{"formula": "TlZnCrF6", "sg": "P312, trigonal", "xc": "r²SCAN+U", "number of 6s electrons per thallium atom in filled states": 1.9, "normalized first moment of the occupied Tl 6s projected density of states about the VBM [eV]": -2.04, "number of 6p electrons per thallium atom in filled states": 0.3, "normalized first moment of the occupied Tl 6p projected density of states about the VBM [eV]": -3.86, "number of 3d electrons per zinc atom in filled states": 10, "normalized first moment of the occupied Zn 3d projected density of states about the VBM [eV]": -4.15}
{"formula": "Rb2FeSnCl6", "sg": "Immm, orthorhombic", "xc": "HSE", "calculated smallest direct band-gap energy Eg,dir [eV]": 3.27, "calculated band gap with SOC [eV]": 3.08}
{"formula": "Ag3CrF7", "sg": "Cm, monoclinic", "xc": "r²SCAN+U", "site-projected magnetic moment of Cr [Bohr magnetons]": 2.34}
{"formula": "NaBaScCl6", "sg": "P-31c", "xc": "r²SCAN+rVV10", "electron DOS effective mass [mₑ]": 23, "conduction-band effective DOS at 300 K [cm^-3]": 2.7e+21, "ΔE to next CB [eV]": 0.00, "effective mass (holes) [mₑ]": 8.8, "valence-band density-of-states effective mass [mₑ]": 15, "valence-band effective DOS at 300 K [cm^-3]": 1.5e+21}
{"formula": "Y5HfP6", "sg": "C2/m", "xc": "r²SCAN", "Fermi-level DOS projected onto Y 4d orbitals (per eV per Y atom)": 0.22, "Fermi-level DOS projected onto Hf 5d orbitals (per eV per Hf atom)": 0.33, "Fermi-level DOS projected onto P 3p orbitals (per eV per P atom)": 0.064}
{"formula": "LiYHfS4", "sg": "Imma, orthorhombic", "xc": "r²SCAN", "heat of formation [eV per atom]": -1.99}
{"formula": "Y6Sb5Te", "sg": "C2/m, monoclinic", "xc": "r²SCAN+rVV10", "occupied Te 5s band center relative to the Fermi level [eV]": -12.43, "number of 5p electrons per tellurium atom in filled states": 4.6, "occupied Te 5p band center relative to the Fermi level [eV]": -4.09}
{"formula": "YAu3Al2", "sg": "Cmmm, orthorhombic", "xc": "r²SCAN", "mean atoms-in-molecules (AIM) charge on Y [e]": 1.82, "mean atoms-in-molecules (AIM) charge on Au [e]": -1.56, "mean atoms-in-molecules (AIM) charge on Al [e]": 1.43}